beta-TiCl3 (space group P63/mcm) / HSE06+D3 / formation energy from the elements -1.9 eV/atom [experimental value: TiCl3 (phase not stated): formation enthalpy -713.53 kJ/mol (298 K)]
ZnTe (space group Pa3̄) / PBE / formation energy from the elements -0.4 eV/atom [experimental value: ZnTe (zincblende, F-43m): formation enthalpy -119.2 kJ/mol, or -0.6177 eV/atom (298 K)]
Tl₂ZnSiTe₄ (space group I4̄2m) / r²SCAN / formation energy from the elements -0.4 eV/atom
Ra₂LuTaO₆ (space group Fm3̄m) / r²SCAN / formation energy from the elements -3.4 eV/atom
T2-MgAl₂C₂ (space group P3̄m1) / r²SCAN / formation energy from the elements -0.2 eV/atom
Rb₂MnP₂O₇ (space group Cm) / r2SCAN+U / formation energy from the elements -2.5 eV/atom
BaYb4O5 (space group R-3m) / r²SCAN / formation energy from the elements -3.1 eV/atom
Ni₂ZnGa (space group P4/mmm) / r²SCAN / formation energy from the elements -0.3 eV/atom
FeCrO2(OH)2 (space group Pm) / r2SCAN+U / formation energy from the elements -1.7 eV/atom
LaMgBeH₇ (space group P1) / r²SCAN / formation energy from the elements -0.3 eV/atom
BaCaTi2O6 (space group Fm-3m) / r²SCAN / formation energy from the elements -3.4 eV/atom
NbVF₆ (space group R3̄) / r2SCAN+U / formation energy from the elements -3.1 eV/atom
TaVGe (space group P4/nmm) / r²SCAN / formation energy from the elements -0.4 eV/atom
ThRhGe (space group P6̄2m) / r²SCAN / formation energy from the elements -1.0 eV/atom
FeSc₂O₄(OH) (space group Cc) / r²SCAN / formation energy from the elements -2.7 eV/atom
YPd₂Tl (space group Fm3̄m) / r²SCAN / formation energy from the elements -0.7 eV/atom